Calculated properties

Task: estimate the DFT (LDA) result for tetragonal IrPt4 (space group I4/m).
Answer: D(E) averaged from about 0.2 eV below to about 0.2 eV above EF 1.513 states/eV per atom

Task: estimate the DFT (LDA) result for Ta3NbCo2 (space group Fmm2).
Answer: D(E) averaged from about 0.2 eV below to about 0.2 eV above EF 0.805 states/eV per atom